DFT results

DFT-r2SCAN run on Nb2CoNi3 (space group P63/mmc), Fe incorporated on the Co sublattice, 1 in 6 finished: density of states within about 0.4 eV of the Fermi level = 1.117 states/eV per atom, spin polarisation near the Fermi level = -6.44 %, largest spin moment on one atom = 2.928 μB
DFT-r2SCAN run on Fe5Al3 (space group Im-3m) finished: density of states within about 0.4 eV of the Fermi level = 0.792 states/eV per atom, spin polarisation near the Fermi level = -54.39 %, largest spin moment on one atom = 2.712 μB
HSE06+D3(BJ) run on Hf3Te2 (space group I4/mmm) finished: density of states within about 0.2 eV of the Fermi level = 0.325 states/eV per atom
vdW-DF-cx run on ScTiSi (space group P4/nmm) (remark: without LO-TO splitting) finished: highest zone-center phonon = 326 cm-1
SevenNet-0 (machine-learned potential) run on Hf4CN3 (space group P4/mmm), (110) surface, 4.5 Å film finished: surface energy = 1.27 J/m2
rVV10 run on Li2PtBr6 (space group P-31m), free-standing 2D crystal, 1 layer finished: formation energy = -1.08 eV/atom
DFT-HSE06 run on MgMnSi (space group P4/nmm) (remark: doubtful: the result may owe much to the strain of another method's geometry) finished: largest spin moment on one atom = 3.355 μB
DFT-r2SCAN run on Sr2Al3Sn (space group R-3m), Ca substituting for Sr, 1 in 8 finished: lattice constant a = 5.778 Å, lattice constant c = 15.23 Å, mean distance from the doped site to its 16 nearest neighbours = 3.496 Å, change in volume per atom = -1.053 %
PET-OMat-S (machine-learned potential) run on Hf3NbN4 (space group R-3m) (remark: without LO-TO splitting) finished: highest zone-center phonon = 532 cm-1
DFT-HSE06 run on Sc4CuTe (space group P21/m), Se incorporated on the Te sublattice, 1 in 4 finished: substitution energy = -0.50 eV
HISS run on PtAg8 (space group I4/mmm), (001) facet, 4.0 Å film finished: computed band gap = 0.00 eV
SG4 run on Ag3Al (space group R-3m), (11-20) facet, 7.2 Å film (remark: doubtful: it includes the strain energy of another functional's geometry) finished: surface energy = 1.16 J/m2